Calculated properties

Compound; Space group; Theory; Bulk modulus [GPa]
orthorhombic TaAl; Cmmm; PBEsol; 161